Computed values

At the DFT (PBE) level, MnFe2Ni2 (space group I4mm, #107) shows a density of states N(E) averaged over approximately EF ± 0.4 eV of 1.380 states/eV per atom, a spin polarization ratio near the Fermi energy of 0.73 % and a maximum atom-resolved spin moment of 2.330 μ_B.

At the DFT (PBEsol) level, the (100) surface of VSnO4 (space group Cmmm) (9.7 Å film) shows a γ_surf of 1.19 J m-2.

According to DFT (PBEsol), an Al atom occupying a Cd lattice site (site 2 of 2) in MgCd2ZnSe4 (space group P1, #1) (1/8 substitution) has a unit-cell parameter a of 4.203 Å, a b-axis lattice constant of 7.283 Å, a c lattice constant of 7.243 Å, an average nearest-neighbor distance at the 4-coordinate dopant site of 2.423 Å and a change in average atomic volume of -0.351 %.

At the DFT (PBEsol) level, Ag3AuHg4Te4I4 (space group Pm) shows a calculated bandgap of 0.83 eV.

According to PET-MAD-S 1.6 (machine-learned potential), AgAuCu2Al8 (space group C222) has a formation enthalpy of -0.09 eV/atom.

According to HSE06@PBE, a neutral S-on-Se antisite in Cd4S3Se (space group P-43m) (32-atom cell) has a calculated widest gap in the density of states around EF of 1.735 eV and a calculated HOMO-LUMO gap of 1.735 eV.

According to PBE+D3(BJ), MgCuClBr3 (space group Cm, #8) has a density of states N(E) averaged over approximately EF ± 0.2 eV of 0.434 states/eV per atom, a spin polarization ratio near the Fermi energy of -57.89 % and a maximum atom-resolved spin moment of 0.418 μ_B.

At the DFT (PBE) level, KScSTe (space group R3m) shows an average volume per atom of 27.7 Å3/atom.

According to DFT (PBEsol), the (110) surface of ZnO (space group F-43m, #216) (8.1 Å thick) has an avg. NN distance rNN of 1.920 Å, a z_max − z_min of the slab's atomic positions of 6.478 Å and a minimum distance between any two atoms of 1.855 Å.

According to DFT (PBE), LaAsO4 (space group I41/amd) has an average volume per atom of 15.4 Å3/atom.

According to BLYP, the neutral O vacancy (next to 1 Nb) in perovskite-type RbNbO3 (space group Amm2, #38) (pure-element reservoirs, 30-atom supercell) (remark: doubtful: it includes the strain energy of another functional's geometry) has a formation energy of 4.79 eV.

According to r2SCAN meta-GGA, ilmenite MgSnO3 has a formation enthalpy of -2.31 eV/atom.